bare AlAs(001)-c(4×4)β, reaction P2(g) → P2* (adsorption of a growth species), 1.28 nm² cell by r²SCAN+rVV10 (remark: not checked against measurements; a bond of the slab itself opens) => adsorption energy (negative if bound) -0.77 eV
atomic B on the Mo/Si-terminated tetragonal MoSi2(110) surface, 1.9 B atoms/nm², most stable site by r²SCAN+rVV10 on rescaled rev-vdW-DF2 geometries (remark: the same calculation in rev-vdW-DF2 missed its lab check on pure metals) => adsorption energy (B taken from gaseous BH3 minus 3/2 H2, negative if exothermic) -0.28 eV
atomic oxygen on the stepped (211) surface of rhodium, 1.4 O atoms/nm², most stable site by r²SCAN+rVV10 on rescaled rev-vdW-DF2 geometries (remark: the same calculation in rev-vdW-DF2 missed its lab check on pure metals; the slab may have a lower magnetic state) => adsorption energy (O taken from gaseous H2O minus H2, negative if exothermic) -0.04 eV
P* on Mo(111), 1.9 P atoms/nm², most stable site by RPBE on rescaled rev-vdW-DF2 geometries (remark: the same calculation in rev-vdW-DF2 missed its lab check on pure metals) => adsorption energy (P taken from gaseous PH3 minus 3/2 H2, negative if exothermic) -2.13 eV
clean (110)-oriented InAs surface, reaction As4(g) → As4* (adsorption of a growth species), 1.57 nm² cell by ωB97M-V//r²SCAN+rVV10 (remark: not checked against measurements) => adsorption energy (negative if bound) -0.73 eV
surface-bound B atom on the Al-terminated Al3Ti(110) slab, 1.4 B atoms/nm², most stable site by BEEF-vdW on rescaled rev-vdW-DF2 geometries (remark: the same calculation in rev-vdW-DF2 missed its lab check on pure metals) => adsorption energy (B taken from gaseous BH3 minus 3/2 H2, negative if exothermic) 0.45 eV
one He atom on free-standing monolayer h-BN with a triangular 16-atom hole (ten B and six N) whose 12 rim atoms are replaced by O, the relaxed defect's two sides differ, and one is called the upper by r²SCAN+rVV10 (remark: r2SCAN+rVV10 missed its lab check on the few such cases measured) => adsorption energy (in its physisorption well on the upper side, negative if bound) -0.007 eV
clean (110)-oriented GaSb surface, reaction GaCl(g) → GaCl* (adsorption of a growth species), 1.58 nm² cell by RPBE//r²SCAN+rVV10 (remark: not checked against measurements) => adsorption energy (negative if bound) -0.45 eV
C adsorbate on a ferromagnetic Ni(111) slab, 2.1 C atoms/nm², most stable site by r²SCAN+rVV10 on rescaled rev-vdW-DF2 geometries (remark: the same calculation in rev-vdW-DF2 missed its lab check on pure metals) => adsorption energy (C taken from gaseous CH4 minus 2 H2, negative if exothermic) 2.36 eV
one NH3 molecule on free-standing monolayer h-BN with a 13-atom hole (the three rings about one B) whose 9 rim atoms each carry one H by rev-vdW-DF2 on r²SCAN+rVV10 geometries (remark: r2SCAN+rVV10 missed its lab check on the few such cases measured) => adsorption energy (in its physisorption well, negative if bound) -0.300 eV
C adsorbate on a ferromagnetic Co(0001) slab, 2.1 C atoms/nm², most stable site by rev-vdW-DF2 (remark: this method missed its lab check on pure metals) => adsorption energy (C taken from gaseous CH4 minus 2 H2, negative if exothermic) 1.89 eV
C* on Ru(10-11), 1.5 C atoms/nm², most stable site by r²SCAN+rVV10 on rescaled rev-vdW-DF2 geometries (remark: the same calculation in rev-vdW-DF2 missed its lab check on pure metals) => adsorption energy (C taken from gaseous CH4 minus 2 H2, negative if exothermic) 0.56 eV
P/NiAl(110) (Al–Ni-terminated surface), 1.4 P atoms/nm², most stable site by rev-vdW-DF2 (remark: this method missed its lab check on pure metals) => adsorption energy (P taken from gaseous PH3 minus 3/2 H2, negative if exothermic) -1.04 eV
P* on Ir(100), 1.7 P atoms/nm², most stable site by r²SCAN+rVV10 on rescaled rev-vdW-DF2 geometries (remark: the same calculation in rev-vdW-DF2 missed its lab check on pure metals; the real surface reconstructs, unlike this one; not fully relaxed) => adsorption energy (P taken from gaseous PH3 minus 3/2 H2, negative if exothermic) -3.24 eV
atomic O on the Si-terminated PtSi(011) surface, axes b < a < c, 1.3 O atoms/nm², most stable site by BEEF-vdW on rescaled rev-vdW-DF2 geometries (remark: the same calculation in rev-vdW-DF2 missed its lab check on pure metals; metastable, as a structure with a displaced host atom lies lower) => adsorption energy (O taken from gaseous H2O minus H2, negative if exothermic) -0.43 eV
P adatom on the Si-terminated tetragonal WSi2(112) surface, 1.2 P atoms/nm², most stable site by BEEF-vdW on rescaled rev-vdW-DF2 geometries (remark: the same calculation in rev-vdW-DF2 missed its lab check on pure metals) => adsorption energy (P taken from gaseous PH3 minus 3/2 H2, negative if exothermic) -1.03 eV